Simulation summary

r2SCAN run on Mg0.5Cu0.5WO4 (space group No. 13), randomly substituted solid solution finished: ΔE_f = -2.22 eV/atom
r2SCAN run on CuGa0.375B0.625Se2 (space group No. 122), randomly substituted solid solution finished: ΔE_f = -0.31 eV/atom
r2SCAN run on Y0.75Bi0.25VO4 (space group No. 141), randomly substituted solid solution finished: ΔE_f = -3.00 eV/atom
r2SCAN run on Cu2ZnSiSeS3 (space group No. 31), randomly substituted solid solution finished: ΔE_f = -0.62 eV/atom
r2SCAN run on CuIn0.5Rh0.5O2 (space group No. 166), randomly substituted solid solution finished: ΔE_f = -1.06 eV/atom
r2SCAN run on AgCu2O2(SO4)2 (space group C2/m) finished: ΔE_f = -0.87 eV/atom
r2SCAN run on Mg0.875V0.125S (space group No. 225), randomly substituted solid solution finished: ΔE_f = -1.61 eV/atom
r2SCAN+U run on V0.75Ti0.25O2 (space group No. 62), randomly substituted solid solution finished: ΔE_f = -2.61 eV/atom
r2SCAN run on BeGeN2 (space group No. 33) finished: ΔE_f = -0.76 eV/atom
r2SCAN run on Ti0.25V0.75Al3 (space group No. 139), randomly substituted solid solution finished: ΔE_f = -0.35 eV/atom
r2SCAN+rVV10 run on AgSbO(SeO3)2 (space group Cmcm) finished: ΔE_f = -0.97 eV/atom
r2SCAN run on RuAs (ruthenium arsenide) (space group No. 62) finished: ΔE_f = -0.31 eV/atom
r2SCAN run on Sr0.5Ba0.5NbO3 (space group No. 221), randomly substituted solid solution finished: ΔE_f = -3.10 eV/atom
r2SCAN+rVV10 run on lithium thallium oxide LiTlO (space group No. 59) finished: ΔE_f = -1.32 eV/atom
r2SCAN+rVV10 run on ordered ReSe1.5S0.5 (space group No. 2) finished: ΔE_f = -0.52 eV/atom
r2SCAN+rVV10 run on ordered AgIn0.5Al0.5Se2 (space group No. 82) finished: ΔE_f = -0.60 eV/atom